Relaxed structures from a DFT study of Co on Ge's site at the perfect screw dislocation in Ge (Fd-3m)

They can include metastable forms and reference structures, such as a clean host or a free molecule. Learned potentials proposed many of the starting structures, and made any amorphous part.

The defect in the dipole's cell (CoGe575, charge -2, net moment 3 μB), relaxed in r2SCAN:
576
Lattice="21.2816 -19.7002 2.0054 20.7081 19.7002 -2.014 0 0 16.0607" pbc="T T T"
Ge 30.174 10.251 -1.015
Ge 27.84 9.479 -0.785
Ge 13.866 6.906 -0.656
Ge 13.87 9.365 -0.719
Ge 25.523 6.201 -0.578
Ge 16.188 10.208 -0.583
Ge 23.176 10.281 -0.573
Ge 25.488 13.589 -0.612
Ge 18.555 6.137 -0.487
Ge 20.87 6.981 -0.48
Ge 20.858 9.44 -0.524
Ge 16.184 12.669 -0.549
Ge 23.168 12.743 -0.519
Ge 18.5 13.508 -0.473
Ge 18.589 3.679 -0.337
Ge 18.473 15.967 -0.336
Ge 20.78 16.821 -0.314
Ge 20.714 19.277 -0.057
Ge 16.449 0.379 -0.026
Ge 23.336 0.441 -0.03
Ge 40.806 0.404 0.002
Ge 14.191 -0.477 0.056
Ge 5.835 0.478 0.096
Ge 30.092 0.568 0.21
Ge 25.765 -3.638 0.437
Ge 14.12 -2.94 0.373
Ge 5.71 2.925 0.381
Ge 36.066 3.621 0.385
Ge 33.753 2.75 0.502
Ge 28.075 -2.763 0.592
Ge 8.043 3.673 0.63
Ge 11.827 -6.296 0.741
Ge 11.84 -3.876 0.658
Ge 8.045 6.153 0.738
Ge 30.445 -6.935 0.901
Ge 31.356 6.972 0.864
Ge 31.362 9.43 0.941
Ge 30.455 -9.413 0.968
Ge 10.356 9.427 1.017
Ge 9.472 -6.99 1.073
Ge 10.359 6.958 1.092
Ge 32.768 -6.152 1.235
Ge 29.006 6.28 1.197
Ge 12.693 10.2 1.24
Ge 32.756 -3.673 1.344
Ge 28.993 3.866 1.272
Ge 26.677 10.285 1.277
Ge 26.676 12.754 1.341
Ge 7.065 -2.772 1.435
Ge 12.753 2.798 1.408
Ge 15.051 6.107 1.401
Ge 17.361 9.402 1.442
Ge 24.351 9.463 1.418
Ge 15.008 13.487 1.445
Ge 26.709 2.942 1.548
Ge 22.043 6.164 1.535
Ge 17.371 6.942 1.493
Ge 24.361 7.002 1.45
Ge 19.679 10.243 1.483
Ge 19.668 12.701 1.528
Ge 21.983 13.544 1.515
Ge 4.752 -3.642 1.565
Ge 35.095 -2.934 1.586
Ge 15.071 3.645 1.558
Ge 10.755 -0.571 1.676
Ge 19.766 2.857 1.705
Ge 22.074 3.704 1.68
Ge 21.949 16.002 1.663
Ge 34.964 -0.486 1.868
Ge 17.547 -0.452 2.041
Ge 24.503 -0.353 2.041
Ge 2.288 0.438 1.988
Ge 12.971 0.369 1.97
Ge 19.848 0.403 1.991
Ge 37.287 0.374 1.98
Ge 26.803 0.53 2.05
Ge 6.968 -0.342 2.127
Ge 20.037 -16.84 2.27
Ge 22.342 -15.983 2.295
Ge 22.274 -3.675 2.322
Ge 17.6 -2.909 2.281
Ge 37.249 2.824 2.345
Ge 22.32 -13.523 2.434
Ge 19.966 -6.99 2.444
Ge 15.294 -3.755 2.382
Ge 24.588 -2.81 2.392
Ge 4.54 3.745 2.393
Ge 17.654 -12.764 2.473
Ge 24.634 -12.678 2.517
Ge 17.651 -10.301 2.526
Ge 19.969 -9.453 2.485
Ge 15.303 -6.212 2.523
Ge 22.283 -6.138 2.462
Ge 15.333 -13.61 2.559
Ge 24.634 -10.217 2.552
Ge 26.955 -6.907 2.638
Ge 10.626 -2.9 2.604
Ge 32.527 3.614 2.633
Ge 12.987 -9.496 2.727
Ge 26.95 -9.368 2.696
Ge 12.991 -7.046 2.736
Ge 29.273 -6.063 2.844
Ge 29.256 -3.558 2.779
Ge 29.95 0.513 2.799
Ge 9.198 3.006 2.763
Ge 32.535 6.087 2.79
Ge 9.1 0.596 3.05
Ge 30.175 10.26 3.006
Ge 33.973 -7.045 3.239
Ge 8.3 -6.132 3.151
Ge 30.184 2.922 3.167
Ge 11.547 6.116 3.171
Ge 8.317 -3.658 3.282
Ge 11.55 3.644 3.319
Ge 27.846 7.01 3.271
Ge 13.862 9.401 3.3
Ge 27.845 9.471 3.263
Ge 31.603 -2.867 3.372
Ge 13.871 6.934 3.365
Ge 16.188 10.216 3.433
Ge 23.173 10.271 3.441
Ge 25.484 13.575 3.391
Ge 18.547 6.129 3.526
Ge 25.526 6.185 3.456
Ge 20.864 6.973 3.532
Ge 20.854 9.432 3.488
Ge 16.178 12.675 3.464
Ge 23.166 12.733 3.493
Ge 18.494 13.516 3.543
Ge 36.274 -3.754 3.588
Ge 3.545 -2.84 3.634
Ge 16.265 2.818 3.625
Ge 25.555 3.725 3.577
Ge 38.582 -2.912 3.693
Ge 23.245 2.885 3.709
Ge 18.578 3.668 3.672
Ge 18.467 15.977 3.682
Ge 20.774 16.825 3.706
Ge 38.525 -0.453 3.931
Co 28.023 -0.391 3.866
Ge 3.379 -0.394 3.986
Ge 21.017 -0.42 4.025
Ge 16.312 0.371 3.993
Ge 23.304 0.429 3.999
Ge 33.923 0.367 3.998
Ge 40.828 0.401 3.987
Ge 20.691 19.279 3.985
Ge 13.992 -0.492 4.104
Ge 5.636 0.463 4.077
Ge 23.518 -16.807 4.275
Ge 18.856 -16.029 4.312
Ge 18.771 -3.73 4.306
Ge 21.077 -2.875 4.288
Ge 31.671 -0.527 4.272
Ge 18.79 -6.189 4.443
Ge 14.117 -2.941 4.386
Ge 5.708 2.925 4.396
Ge 36.055 3.64 4.415
Ge 18.831 -13.567 4.459
Ge 25.805 -13.498 4.528
Ge 21.148 -12.718 4.451
Ge 21.143 -10.255 4.496
Ge 16.476 -9.493 4.549
Ge 23.463 -9.408 4.543
Ge 16.476 -7.032 4.518
Ge 23.463 -6.942 4.496
Ge 25.807 -3.615 4.46
Ge 14.155 -12.799 4.616
Ge 25.783 -6.089 4.603
Ge 11.785 -3.689 4.636
Ge 33.736 2.794 4.553
Ge 28.127 -12.682 4.701
Ge 14.161 -10.34 4.685
Ge 28.128 -10.224 4.717
Ge 11.781 -6.169 4.743
Ge 28.094 -2.636 4.709
Ge 7.987 3.859 4.685
Ge 8 6.28 4.768
Ge 30.456 -6.97 4.902
Ge 31.346 6.93 4.865
Ge 31.351 9.399 4.949
Ge 30.455 -9.434 4.97
Ge 10.361 9.434 5.032
Ge 9.466 -6.974 5.099
Ge 10.355 6.972 5.101
Ge 32.813 -6.286 5.233
Ge 29.035 6.106 5.217
Ge 32.821 -3.866 5.304
Ge 29.031 3.614 5.296
Ge 12.691 10.213 5.285
Ge 26.659 10.308 5.29
Ge 7.074 -2.814 5.417
Ge 15.049 6.091 5.414
Ge 24.345 9.462 5.435
Ge 26.659 12.765 5.361
Ge 12.763 2.76 5.455
Ge 22.035 6.165 5.55
Ge 17.369 6.936 5.509
Ge 24.351 7.001 5.464
Ge 17.361 9.399 5.455
Ge 19.681 10.241 5.496
Ge 19.672 12.702 5.538
Ge 15.012 13.486 5.469
Ge 21.99 13.547 5.527
Ge 4.757 -3.663 5.567
Ge 35.101 -2.94 5.597
Ge 26.723 2.787 5.55
Ge 15.079 3.623 5.577
Ge 9.068 0.55 5.694
Ge 19.756 2.857 5.717
Ge 22.063 3.706 5.687
Ge 21.96 16.009 5.673
Ge 26.835 0.271 5.772
Ge 35.16 -0.477 5.907
Ge 17.54 -0.456 6.006
Ge 6.853 -0.389 5.992
Ge 24.487 -0.405 6.036
Ge 19.825 0.401 5.975
Ge 37.423 0.373 5.998
Ge 12.855 0.325 6.133
Ge 2.284 0.435 6.055
Ge 20.041 -16.845 6.279
Ge 22.347 -15.995 6.305
Ge 22.243 -3.699 6.334
Ge 17.59 -2.912 6.286
Ge 37.268 2.818 6.349
Ge 22.324 -13.534 6.447
Ge 15.286 -3.763 6.4
Ge 24.548 -2.852 6.386
Ge 4.537 3.742 6.405
Ge 17.652 -12.759 6.491
Ge 24.638 -12.689 6.532
Ge 17.648 -10.3 6.543
Ge 19.964 -9.457 6.503
Ge 19.956 -6.999 6.463
Ge 15.299 -6.222 6.53
Ge 22.27 -6.154 6.477
Ge 15.333 -13.6 6.588
Ge 24.631 -10.231 6.566
Ge 26.951 -6.953 6.646
Ge 9.198 2.876 6.631
Ge 12.973 -9.506 6.71
Ge 26.956 -9.417 6.704
Ge 12.977 -7.044 6.699
Ge 29.274 -3.698 6.719
Ge 32.493 3.626 6.69
Ge 10.628 -3.024 6.767
Ge 32.516 6.099 6.816
Ge 29.278 -6.154 6.856
Ge 31.692 -0.618 6.926
Ge 30.17 10.241 7.013
Ge 10.726 -0.615 7.063
Ge 8.279 -6.129 7.176
Ge 31.617 -3.029 7.235
Ge 11.527 6.11 7.179
Ge 27.836 7.004 7.225
Ge 27.838 9.46 7.242
Ge 33.972 -7.03 7.301
Ge 8.279 -3.66 7.329
Ge 30.179 2.856 7.347
Ge 11.509 3.636 7.303
Ge 13.87 9.362 7.309
Ge 25.532 6.148 7.441
Ge 13.866 6.904 7.375
Ge 16.187 10.207 7.448
Ge 25.487 13.589 7.418
Ge 18.553 6.137 7.543
Ge 20.868 6.98 7.549
Ge 20.856 9.44 7.506
Ge 23.175 10.281 7.457
Ge 16.185 12.667 7.479
Ge 23.167 12.743 7.512
Ge 36.275 -3.757 7.599
Ge 3.566 -2.843 7.639
Ge 25.555 3.674 7.56
Ge 18.5 13.508 7.557
Ge 38.579 -2.911 7.718
Ge 16.281 2.826 7.652
Ge 23.232 2.878 7.712
Ge 18.587 3.679 7.691
Ge 18.475 15.967 7.693
Ge 20.78 16.822 7.716
Ge 33.829 0.316 7.861
Ge 38.524 -0.457 7.993
Ge 3.519 -0.392 8.007
Ge 20.972 -0.426 8.024
Ge 27.808 -0.417 8.002
Ge 16.448 0.379 8.002
Ge 23.268 0.425 7.98
Ge 40.808 0.404 8.027
Ge 20.715 19.278 7.97
Ge 14.19 -0.476 8.086
Ge 5.836 0.476 8.126
Ge 23.511 -16.806 8.3
Ge 18.865 -16.024 8.322
Ge 18.756 -3.728 8.319
Ge 21.061 -2.88 8.3
Ge 30.027 0.533 8.295
Ge 14.118 -2.941 8.402
Ge 5.709 2.923 8.411
Ge 36.063 3.618 8.418
Ge 18.835 -13.567 8.47
Ge 21.149 -12.722 8.462
Ge 21.141 -10.263 8.509
Ge 16.464 -7.034 8.536
Ge 23.45 -6.961 8.509
Ge 18.778 -6.188 8.458
Ge 25.754 -3.665 8.454
Ge 33.748 2.75 8.537
Ge 25.807 -13.5 8.552
Ge 14.14 -12.782 8.635
Ge 16.469 -9.494 8.566
Ge 23.457 -9.419 8.557
Ge 25.77 -6.125 8.608
Ge 28.078 -2.825 8.619
Ge 14.142 -10.314 8.699
Ge 11.84 -3.879 8.688
Ge 8.042 3.67 8.661
Ge 28.121 -12.666 8.769
Ge 28.125 -10.213 8.765
Ge 11.824 -6.3 8.771
Ge 8.045 6.15 8.77
Ge 30.464 -6.984 8.925
Ge 31.346 6.962 8.893
Ge 30.464 -9.445 8.997
Ge 31.356 9.423 8.971
Ge 9.47 -6.997 9.102
Ge 10.361 6.951 9.127
Ge 10.359 9.417 9.054
Ge 28.993 6.264 9.227
Ge 32.778 -6.172 9.263
Ge 28.982 3.842 9.299
Ge 12.696 10.193 9.272
Ge 26.677 10.281 9.3
Ge 32.777 -3.693 9.358
Ge 12.752 2.799 9.44
Ge 15.05 6.107 9.433
Ge 24.353 9.453 9.439
Ge 26.676 12.751 9.368
Ge 7.065 -2.773 9.465
Ge 17.371 6.943 9.524
Ge 24.364 6.987 9.463
Ge 17.361 9.402 9.473
Ge 19.678 10.243 9.514
Ge 15.012 13.483 9.476
Ge 21.981 13.546 9.545
Ge 4.751 -3.642 9.596
Ge 35.108 -2.939 9.613
Ge 26.705 2.899 9.599
Ge 15.071 3.645 9.59
Ge 22.042 6.161 9.563
Ge 19.667 12.702 9.559
Ge 10.757 -0.571 9.708
Ge 19.762 2.854 9.734
Ge 22.07 3.702 9.704
Ge 21.948 16.004 9.693
Ge 34.983 -0.489 9.887
Ge 26.634 0.436 9.941
Ge 24.373 -0.402 10.043
Ge 2.289 0.439 10.017
Ge 12.973 0.37 10.003
Ge 19.835 0.4 10.024
Ge 37.301 0.372 10.005
Ge 17.537 -0.454 10.075
Ge 6.967 -0.342 10.159
Ge 20.036 -16.841 10.298
Ge 22.341 -15.985 10.324
Ge 22.238 -3.699 10.345
Ge 17.595 -2.912 10.312
Ge 15.289 -3.757 10.413
Ge 24.544 -2.848 10.393
Ge 37.253 2.822 10.373
Ge 4.54 3.744 10.424
Ge 22.318 -13.526 10.464
Ge 17.651 -12.768 10.503
Ge 24.633 -12.683 10.547
Ge 19.963 -9.462 10.515
Ge 19.954 -7.002 10.474
Ge 22.268 -6.156 10.489
Ge 15.33 -13.613 10.59
Ge 17.645 -10.307 10.556
Ge 24.632 -10.223 10.582
Ge 15.299 -6.215 10.554
Ge 10.627 -2.901 10.634
Ge 26.949 -9.379 10.725
Ge 26.955 -6.921 10.665
Ge 29.308 -3.657 10.749
Ge 32.542 3.635 10.673
Ge 12.981 -9.502 10.758
Ge 12.986 -7.05 10.766
Ge 9.198 3.006 10.794
Ge 32.541 6.103 10.822
Ge 29.294 -6.128 10.864
Ge 30.092 0.585 10.937
Ge 30.175 10.263 11.035
Ge 9.101 0.595 11.081
Ge 8.299 -6.133 11.179
Ge 30.193 2.997 11.223
Ge 11.547 6.116 11.207
Ge 33.98 -7.054 11.27
Ge 8.318 -3.659 11.312
Ge 27.842 7.018 11.297
Ge 13.862 9.4 11.335
Ge 27.843 9.477 11.29
Ge 31.626 -2.902 11.386
Ge 11.549 3.644 11.354
Ge 13.871 6.934 11.399
Ge 25.484 13.575 11.418
Ge 25.522 6.193 11.477
Ge 20.855 9.432 11.517
Ge 16.188 10.216 11.465
Ge 23.174 10.27 11.463
Ge 16.178 12.674 11.498
Ge 23.167 12.732 11.519
Ge 36.28 -3.759 11.618
Ge 25.541 3.736 11.6
Ge 18.548 6.128 11.556
Ge 20.865 6.973 11.56
Ge 18.493 13.517 11.575
Ge 38.587 -2.913 11.723
Ge 3.544 -2.839 11.664
Ge 16.265 2.818 11.656
Ge 23.236 2.89 11.737
Ge 18.578 3.668 11.703
Ge 18.467 15.977 11.715
Ge 20.773 16.825 11.738
Ge 27.97 -0.342 11.899
Ge 38.535 -0.454 11.958
Ge 3.378 -0.393 12.016
Ge 16.314 0.371 12.031
Ge 23.286 0.437 12.036
Ge 33.972 0.37 12.018
Ge 40.836 0.402 12.016
Ge 20.691 19.28 12.018
Ge 13.994 -0.492 12.139
Ge 21.004 -0.421 12.062
Ge 5.635 0.464 12.108
Ge 23.518 -16.807 12.305
Ge 18.859 -16.029 12.342
Ge 18.768 -3.73 12.338
Ge 21.073 -2.876 12.32
Ge 31.759 -0.575 12.299
Ge 14.118 -2.94 12.419
Ge 5.708 2.926 12.427
Ge 36.065 3.642 12.446
Ge 18.831 -13.568 12.489
Ge 21.147 -12.719 12.482
Ge 21.141 -10.258 12.526
Ge 16.476 -7.03 12.549
Ge 23.455 -6.95 12.524
Ge 18.79 -6.189 12.474
Ge 25.746 -3.635 12.471
Ge 25.805 -13.499 12.559
Ge 14.161 -12.791 12.647
Ge 16.477 -9.49 12.58
Ge 23.46 -9.413 12.573
Ge 25.775 -6.103 12.625
Ge 28.064 -2.773 12.596
Ge 33.748 2.797 12.585
Ge 28.127 -12.683 12.732
Ge 14.163 -10.335 12.716
Ge 28.128 -10.226 12.75
Ge 11.785 -3.689 12.666
Ge 7.987 3.86 12.716
Ge 11.781 -6.168 12.773
Ge 8 6.281 12.8
Ge 30.462 -6.98 12.941
Ge 31.356 6.95 12.899
Ge 30.456 -9.441 13.008
Ge 31.356 9.415 12.98
Ge 9.466 -6.972 13.128
Ge 10.353 6.977 13.137
Ge 10.357 9.442 13.072
Ge 32.82 -6.296 13.263
Ge 32.828 -3.877 13.341
Ge 29.041 3.678 13.348
Ge 29.039 6.153 13.253
Ge 12.69 10.216 13.319
Ge 26.659 10.313 13.319
Ge 7.073 -2.813 13.445
Ge 15.05 6.091 13.445
Ge 26.659 12.769 13.39
Ge 12.764 2.759 13.485
Ge 17.371 6.936 13.54
Ge 24.349 7.013 13.489
Ge 17.363 9.399 13.487
Ge 24.343 9.471 13.459
Ge 19.683 10.241 13.526
Ge 15.01 13.488 13.502
Ge 4.757 -3.663 13.596
Ge 35.108 -2.941 13.626
Ge 26.709 2.921 13.612
Ge 15.08 3.624 13.608
Ge 22.036 6.169 13.579
Ge 19.673 12.702 13.569
Ge 21.991 13.546 13.556
Ge 9.068 0.551 13.725
Ge 19.758 2.858 13.748
Ge 22.063 3.71 13.722
Ge 21.96 16.008 13.704
Ge 35.186 -0.478 13.937
Ge 26.836 0.477 13.927
Ge 17.549 -0.455 14.045
Ge 6.852 -0.388 14.023
Ge 24.519 -0.379 14.046
Ge 19.838 0.404 14.022
Ge 37.443 0.374 14.028
Ge 2.284 0.436 14.087
Ge 12.855 0.325 14.166
Ge 20.045 -16.844 14.31
Ge 22.349 -15.993 14.336
Ge 17.596 -2.909 14.322
Ge 15.29 -3.76 14.433
Ge 22.257 -3.681 14.365
Ge 24.568 -2.826 14.425
Ge 37.276 2.819 14.38
Ge 4.538 3.745 14.437
Ge 22.326 -13.532 14.478
Ge 17.657 -12.755 14.521
Ge 19.969 -9.45 14.534
Ge 19.964 -6.99 14.493
Ge 22.28 -6.141 14.507
Ge 15.339 -13.596 14.618
Ge 24.64 -12.685 14.563
Ge 17.652 -10.294 14.573
Ge 24.633 -10.226 14.597
Ge 15.303 -6.218 14.561
Ge 12.979 -9.497 14.742
Ge 26.958 -9.408 14.733
Ge 12.98 -7.037 14.73
Ge 26.95 -6.94 14.675
Ge 29.26 -3.64 14.743
Ge 9.199 2.876 14.661
Ge 32.508 3.642 14.716
Ge 10.628 -3.023 14.797
Ge 32.527 6.113 14.846
Ge 29.271 -6.114 14.87
Ge 31.725 -0.61 14.92
Ge 10.726 -0.614 15.093
Ge 8.28 -6.126 15.205
Ge 11.527 6.11 15.21
Ge 33.968 -7.026 15.34
Ge 31.619 -3.014 15.259
Ge 11.51 3.636 15.333
Ge 27.837 7.029 15.266
Ge 8.278 -3.658 15.358
Ge 30.197 2.894 15.372
Ge 36.27 -3.755 15.635
Ge 25.538 3.751 15.613
Ge 3.566 -2.843 15.669
Ge 16.283 2.826 15.682
Ge 23.239 2.893 15.746
Ge 38.576 -2.91 15.751
Ge 33.847 0.319 15.881
Ge 38.523 -0.456 16.031
Ge 3.519 -0.392 16.038
Ge 21.021 -0.413 16.065
Ge 27.846 -0.33 16.079
Ge 23.512 -16.804 16.332
Ge 21.084 -2.867 16.339
Ge 18.871 -16.021 16.353
Ge 18.773 -3.718 16.352
Ge 18.84 -13.563 16.501
Ge 21.153 -12.716 16.493
Ge 21.146 -10.256 16.539
Ge 23.459 -6.948 16.541
Ge 18.789 -6.179 16.49
Ge 25.808 -13.496 16.583
Ge 16.476 -9.486 16.597
Ge 23.462 -9.409 16.588
Ge 16.472 -7.026 16.566
Ge 25.777 -6.104 16.64
Ge 14.149 -12.772 16.665
Ge 14.149 -10.305 16.729
Ge 28.122 -12.659 16.799
Ge 28.124 -10.203 16.796
